First-principles data

BaCoF6 [R-3m] by r2SCAN+U → magnetic moment 0.0 μB per atom
N2SeU2 [#164] by r2SCAN meta-GGA → magnetic moment 0.0 μB per atom
Na2(BH4)F [R3m] by r2SCAN meta-GGA → magnetic moment 0.0 μB per atom
IrNiO4 [#109] by r2SCAN meta-GGA → magnetic moment 0.2 μB per atom
CoRu3 [#194] by r2SCAN meta-GGA → magnetic moment 0.0 μB per atom
Fe3Sn4 [#12] by r2SCAN meta-GGA → magnetic moment 0.0 μB per atom
As7In8P [#216] by HSE06 hybrid DFT → magnetic moment 0.0 μB per atom
BCNa [#194] by r2SCAN meta-GGA → magnetic moment 0.0 μB per atom
Ca4P2O [I4/mmm] by r2SCAN+rVV10 → magnetic moment 0.0 μB per atom
Ti3IrN [Imma] by r2SCAN meta-GGA → magnetic moment 0.0 μB per atom
silicon pyrophosphate [#176] by r2SCAN+rVV10 → magnetic moment 0.0 μB per atom
AcTaO4 [I41/a] by r2SCAN meta-GGA → magnetic moment 0.0 μB per atom